DFT results

Task: estimate the MACE-MPA-0 (machine-learned potential) result for hexagonal Au3Zn [P63/mmc].
Answer: C44 5.36 GPa and Voigt-Reuss-Hill Poisson ratio ν_VRH 0.451

Task: estimate the PBEsol+U+SOC result for orthorhombic BaPd2Pt2Ag [Imm2].
Answer: calculated bandgap energy 0.00 eV

Q: What does hybrid DFT (HSE06) give for rhombohedral LaInF6 [R-3]?
A: The calculated minimum direct energy gap is 8.389 eV.

Q: What does rVV10 give for tetragonal SrSnP [P4/nmm]?
A: The electronic density of states near the Fermi level (within about 0.2 eV) is 0.284 states/eV per atom.